First-principles data

We ran MEAM (force field) on hcp Ir [P6₃/mmc] (-3% biaxial strain parallel to (112̄0)) and found that its strain energy is 63.06 meV per atom and its avg. in-plane stress (+ = tension) is -23.40 GPa.